Calculated properties

With rev-vdW-DF2, we obtain for the reaction Ni(dmap)2* + H* → Ni(dmap)* + Hdmap* on Ni/Si-terminated NiSi(111) (Hdmap: 1-dimethylamino-2-propanol, dmap: 1-dimethylamino-2-propoxide) (remark: the saddle is only one stage's, and another may be higher; the barrier may be far too high, as the path may not begin at the reactant's lowest pose; DFT didn't follow the whole path) a ZPE correction to the forward barrier of -0.07 eV. Calculations on a near-interface Al-O bond in amorphous Al$_{2}$O$_{3}$ on 1L MoS$_{2}$ (2.1 Å into the amorphous Al2O3 from interface 1, total charge 0, reaction: among the atoms of Al-O + HF, a step that breaks Al-O, Al-O, Al-O and O-H and forms Al-O, Al-O and O-H) with r²SCAN+rVV10 (remark: one path at one site in one model; a more direct path may be much lower; may include a change elsewhere in the stack; only H's modes are counted; not checked against measurements) yield a ZPE correction to the forward barrier (H) of -0.044 eV, a ΔZPE of the forward barrier for D of -0.031 eV, a ΔZPE of the reverse barrier with hydrogen of -0.034 eV, a ZPE(transition state) − ZPE(final state) for deuterium of -0.024 eV, a zero-point energy of the products minus that of the reactants, with hydrogen of -0.009 eV and a ΔE$_{ZPE}$ (reaction, D) of -0.007 eV. With r2SCAN, we obtain for an O vacancy near the interface of SiO2 on the polar faces of 4H-SiC (3.5 Å into the amorphous SiO2 from interface 1, the Si face, (0001), of 4H-SiC against SiO2, total charge 0, reaction: Si-Si + NH3 → Si-NH2 + H-Si) (remark: one path at one site in one model; the bonds that change differ from those named; more than one step, with one saddle converged; only H's modes are counted, with one too many at the saddle; not checked against measurements) a ZPE correction to the forward barrier (H) of 0.003 eV, a ΔZPE of the forward barrier for D of 0.002 eV, a ΔZPE of the reverse barrier with hydrogen of 0.101 eV, a ZPE(transition state) − ZPE(final state) for deuterium of 0.071 eV, a zero-point energy of the products minus that of the reactants, with hydrogen of -0.098 eV and a ΔE$_{ZPE}$ (reaction, D) of -0.070 eV. Calculations on a Si dangling bond (backed by one Ge, one O and one Si) near the interface of HfO2/SiO2 on Si0.5Ge0.5(001) strained to Si (0.7 Å into the Si0.5Ge0.5 from interface 1, the upper (001) face of Si0.5Ge0.5 against SiO2, total charge 0, reaction: Si-H → bare Si + H in a nearby bond) with r2SCAN (remark: one path at one site in one model; only H's modes are counted; the same calculation in HSE06 missed its lab check) yield a ZPE correction to the forward barrier (H) of -0.077 eV, a ΔZPE of the forward barrier for D of -0.054 eV, a ΔZPE of the reverse barrier with hydrogen of -0.056 eV, a ZPE(transition state) − ZPE(final state) for deuterium of -0.040 eV, a zero-point energy of the products minus that of the reactants, with hydrogen of -0.021 eV and a ΔE$_{ZPE}$ (reaction, D) of -0.015 eV. With r2SCAN, we obtain for a regular silicon-silicon bond near the interface of SiO$_{2}$ with (001) silicon (structural model 2) (1.9 Å into the Si from interface 1, total charge 0, reaction: Si-Si + NH3 → Si-NH2 + H-Si) (remark: one path at one site in one model; an end point may not be fully relaxed; more than one step, with one saddle converged; the path dips below its start; only H's modes are counted; not checked against measurements) a ZPE correction to the forward barrier (H) of -0.178 eV, a ΔZPE of the forward barrier for D of -0.126 eV, a ΔZPE of the reverse barrier with hydrogen of -0.048 eV, a ZPE(transition state) − ZPE(final state) for deuterium of -0.034 eV, a zero-point energy of the products minus that of the reactants, with hydrogen of -0.129 eV and a ΔE$_{ZPE}$ (reaction, D) of -0.091 eV. With r2SCAN, we obtain for a Si dangling bond (backed by three Si, a centre of the Pb family) near the interface of SiO$_{2}$ on Si$_{0.75}$Ge$_{0.25}$(110) coherently strained to Si (0.9 Å into the Si0.75Ge0.25 from interface 1, total charge 0, reaction: Si-H + H2O → Si-OH + H2) (remark: one path at one site in one model; only H's modes are counted; not checked against measurements) a ZPE correction to the forward barrier (H) of -0.147 eV, a ΔZPE of the forward barrier for D of -0.104 eV, a ΔZPE of the reverse barrier with hydrogen of 0.020 eV, a ZPE(transition state) − ZPE(final state) for deuterium of 0.014 eV, a zero-point energy of the products minus that of the reactants, with hydrogen of -0.167 eV and a ΔE$_{ZPE}$ (reaction, D) of -0.118 eV. Calculations on near-interfacial V_O in model 2 of an amorphous HfO$_{2}$/SiO$_{2}$ bilayer, both layers amorphous (5.4 Å into the amorphous HfO2 from interface 1, total charge 0, reaction: among the atoms of the O vacancy + H2, a step that breaks Hf-H, Hf-H, Hf-H and Hf-O and forms Hf-H, Hf-H, Hf-O, Hf-H and Hf-O) with r2SCAN (remark: one path at one site in one model; a more direct path may be much lower; only H's modes are counted, with one too many at the saddle; not checked against measurements) yield a ZPE correction to the forward barrier (H) of -0.002 eV, a ΔZPE of the forward barrier for D of -0.002 eV, a ΔZPE of the reverse barrier with hydrogen of -0.011 eV, a ZPE(transition state) − ZPE(final state) for deuterium of -0.008 eV, a zero-point energy of the products minus that of the reactants, with hydrogen of 0.009 eV and a ΔE$_{ZPE}$ (reaction, D) of 0.006 eV.